Sc<sub>3</sub>VRu<sub>4</sub> (R-3m) ((0001)-plane biaxial strain: +1.5%, cell clamped out of plane) was studied in DFT-PBEsol, where its density of states within about 0.2 eV of the Fermi level equals 0.603 states/eV per atom, its energy relative to the unstrained cell equals 7.998 meV/atom and its mean in-plane stress, positive in tension equals 5.690 GPa.
ordered Hf<sub>0.2</sub>Zr<sub>0.8</sub>N (I4/mmm) (-1.2% biaxial strain parallel to (001)) was studied in LAK, where its density of states within about 0.2 eV of the Fermi level equals 0.305 states/eV per atom.
LaPdInGa<sub>2</sub> (Imm2) (+3% biaxial strain parallel to (100)) was studied in DFT-PBEsol, where its density of states within about 0.2 eV of the Fermi level equals 0.551 states/eV per atom, its energy relative to the unstrained cell equals 15.52 meV/atom and its mean in-plane stress, positive in tension equals 3.791 GPa.
Ta<sub>2</sub>Ni<sub>3</sub> (P4/nmm) was studied in DFT (r2SCAN), where its density of states within about 0.2 eV of the Fermi level equals 0.438 states/eV per atom.
Within SCAN, V<sub>6</sub>C<sub>3</sub>B (R3) (constrained to the V<sub>6</sub>C<sub>3</sub>N lattice) is found to have a density of states within about 0.2 eV of the Fermi level of 0.500 states/eV per atom.
Within DFT-PBEsol, Sc2AuAg (Pmma) is found to have a density of states within about 0.2 eV of the Fermi level of 1.426 states/eV per atom.
Experiment gives UAs2 (P4/nmm) an ordered moment of 1.6 μB (tetragonal, for U, neutron diffraction). UAs2 (P4/nmm) was studied in hybrid DFT (HSE06), where its density of states within about 0.2 eV of the Fermi level equals 0.230 states/eV per atom, its spin polarisation near the Fermi level equals 6.68 % and its largest spin moment on one atom equals 1.904 μB.
Within DFT-PBEsol, Zr6CSb (R-3) is found to have a density of states within about 0.2 eV of the Fermi level of 0.777 states/eV per atom.